Crystal & Space group & System & Theory & Result \\
\hline
ceria (cerium dioxide) & - & +2.4% uniaxial deformation along [110], cell otherwise fixed & PET-OMat-S (machine-learned potential) & energy relative to the unstrained cell 6.002 meV/atom; uniaxial stress, positive in tension 5.681 GPa \\
rhombohedral ordered CoPSe$_{0.25}$S$_{0.75}$ & R3, rhombohedral & biaxial ε$_∥$ = +1.2%, (10$\bar{1}$0) plane & DFT (r2SCAN) & energy relative to the unstrained cell 4.173 meV/atom; mean in-plane stress, positive in tension 4.027 GPa \\
hexagonal magnesium nitride (Mg$_3$N$_2$) & P6$_3$/mmc, hexagonal & biaxial ε$_∥$ = +1%, (0001) plane & DFT (r2SCAN) & energy relative to the unstrained cell 2.156 meV/atom; mean in-plane stress, positive in tension 2.860 GPa \\
rhombohedral Pb$_3$SrS$_4$ & R$\bar{3}$m, rhombohedral & [1$\bar{1}$00] axis strained uniaxially by +1% & DFT (PBEsol) & energy relative to the unstrained cell 0.517 meV/atom; uniaxial stress, positive in tension 0.640 GPa \\
2H-CuYO$_2$ & P6$_3$/mmc, hexagonal & sheared by +3.6% between the [11$\bar{2}$0] and [1$\bar{1}$00] axes & DFT (PBEsol) & energy relative to the unstrained cell 3.651 meV/atom; shear stress 2.158 GPa \\
rhombohedral potassium niobate & - & +2.4% biaxial strain in (11$\bar{2}$0), no Poisson relaxation & AM05 & energy relative to the unstrained cell 12.30 meV/atom; mean in-plane stress, positive in tension 5.774 GPa \\
wurtzite zinc telluride & - & sheared by +1.12% between the [1$\bar{1}$00] and [11$\bar{2}$0] axes & DFT (PBEsol) & energy relative to the unstrained cell 0.252 meV/atom; shear stress 0.261 GPa \\
monoclinic ordered Ga$_{0.75}$Al$_{0.25}$P$_{0.25}$Sb$_{0.75}$ & Cm, monoclinic & biaxial ε$_∥$ = +2%, (010) plane & PET-OMat-S (machine-learned potential) & energy relative to the unstrained cell 7.158 meV/atom; mean in-plane stress, positive in tension 2.030 GPa \\